Formula, Space group, Case, Theory, Result
Sc4Y, No. 87, -, PET-OMAD-S (machine-learned potential), stiffness matrix element C44 30.45 GPa; isotropic Poisson ratio (VRH) 0.278; longitudinal wave velocity of the polycrystalline aggregate 4.646 km/s; vt (polycrystal) 2.579 km/s; elastic-constant Debye temperature TD 292.9 K
NbTiCAs, No. 164, "neutral antisite C on the Ti sublattice, 32-atom cell", r²SCAN, average DOS within approximately ±0.4 eV of the Fermi level 0.369 states/eV per atom
Hf3Ba4O10, No. 139, -, GW (G₀W₀@PBEsol), calculated largest gap near EF 4.987 eV; calculated E_LUMO − E_HOMO 4.987 eV
Ga5Al3Sb8, Cmm2, "neutral Al-on-Sb antisite (next to 2 Al and 2 Ga), 32-atom cell", r²SCAN, mean radial shift ⟨Δr⟩ of the defect's first neighbours (negative if inward) -0.083 angstrom; max. displacement of host atoms 0.112 angstrom